| Formula | Space group | System | Theory | Result |
|---|---|---|---|---|
| CaCdSn2 | P4/mmm | -1.2% biaxial strain in the (001) plane | PET-OMat-S (machine-learned potential) | wavenumber of the lowest-lying optical phonon at the Brillouin zone centre (negative if imaginary) 56.30 cm⁻¹ |
| monoclinic ordered AlP0.875As0.125 | #8 | - | PET-OMAD-S (machine-learned potential) | wavenumber of the lowest-lying optical phonon at the Brillouin zone centre (negative if imaginary) 62.27 cm⁻¹ |
| rock-salt CsF | Fm-3m | +3% biaxial strain in the (001) plane | r²SCAN | wavenumber of the lowest-lying optical phonon at the Brillouin zone centre (negative if imaginary) 92.08 cm⁻¹ |
| cubic Ru4N | #221 | - | PET-OMat-S (machine-learned potential) | wavenumber of the lowest-lying optical phonon at the Brillouin zone centre (negative if imaginary) -174.8 cm⁻¹ |
| fluorite TiO2 | #225 | - | PBE | wavenumber of the lowest-lying optical phonon at the Brillouin zone centre (negative if imaginary) -89.98 cm⁻¹ |
| C40 WSi2 | - | - | r²SCAN | wavenumber of the lowest-lying optical phonon at the Brillouin zone centre (negative if imaginary) 160.1 cm⁻¹ |
| rhombohedral CoNi2TeO6 | #146 | - | PET-OMat-S (machine-learned potential) | wavenumber of the lowest-lying optical phonon at the Brillouin zone centre (negative if imaginary) 148.9 cm⁻¹ |
| hexagonal ordered AlSe0.5S0.5 | #187 | (0001) plane strained biaxially by +2.25%, remaining dimensions unchanged | PBE+D3(BJ) | wavenumber of the lowest-lying optical phonon at the Brillouin zone centre (negative if imaginary) 24.96 cm⁻¹; orientationally averaged electronic relative permittivity ε_r,∞ 6.168 |